Simulation summary

| Formula | Case | Functional | Remark | Result |
|---|---|---|---|---|
| amorphous InGaZnO4 generated with a cooling rate of 270 K/ps | Zn atom (neighbours O at 1.87, 2.00 and 2.12 Å; H at 1.64 Å; nearest metal Ga at 2.95 Å; 1.64 Å from the defect) at interstitial H (charge -1; as H on metal; nearest metals Zn at 1.6 Å, In at 2.1 Å, Ga at 2.3 Å, Ga at 2.9 Å and Ga at 3.0 Å) | LAK ΔSCF on r²SCAN geometries | not checked against measurements; a learned potential made the glass; usually not the lowest form at this charge; without the cell's charged background, about 0.2 eV higher per unit of positive charge | core-level Zn 2p binding-energy shift (relative to its element's mean in the defect-free film) 0.01 eV |
| α-cristobalite SiO2(101) surface with a single-silanol density of 4.9 nm⁻² | reaction O-H* + Zr(NMe2)4 → O-Zr(NMe2)3* + HNMe2 (first ligand exchange), surface supercell of 1.63 nm² | rev-vdW-DF2//r²SCAN+rVV10 | r2SCAN+rVV10 missed its lab check on barriers; no saddle was found; the barrier from the intact adsorbed state is unknown | overall barrier (largest rise from any state to a later one, desorption included) 0.82 eV |